Calculated properties

At the transition-state theory on r2SCAN+rVV10 level, the reaction Si-C + CH3OH → Si-OCH3 + H-C of one molecule with one Si-C bond in a-SiBCN containing 8 at.% H (Si28B24N54C8H10 cell) (single typical site: bond length 1.9 Å, Si under attack with 2 N and 2 C neighbors, departing C with 2 B and 2 Si neighbors and angles to the bond of 95°, 115° and 130°) (remark: not checked against measurements; the glass is a bond-switching model; other bonds change too; this glass's gap and easiest reactions may be those of defects; the attacked bond doesn't fully break; no tunnelling or back reaction) shows a reaction rate per bond at 400 °C in equilibrium with a gas reservoir at 1 bar (log10 of the value in s⁻¹) of -21.6 and a reaction rate per bond at 900 °C in equilibrium with a gas reservoir at 1 bar (log10 of the value in s⁻¹) of -11.1.

At the transition-state theory on r2SCAN+rVV10 level, the reaction W-O + H2O → W-OH + H-O of one molecule with one W-O bond in WO3 in the amorphous state (for one representative 1.83 Å W–O bond, attacked W coordinated by 6 O, leaving O by 2 W, W–O–W angle 112°) (remark: not checked against measurements; a learned potential made the glass; other bonds change too; its cells are open ones, with large voids; the search is unsure in glasses with a metal; the attacked bond doesn't fully break; no tunnelling or back reaction) shows a reaction rate per bond at 400 °C in equilibrium with a gas reservoir at 1 bar (log10 of the value in s⁻¹) of 1.2 and a reaction rate per bond at 900 °C in equilibrium with a gas reservoir at 1 bar (log10 of the value in s⁻¹) of 3.3.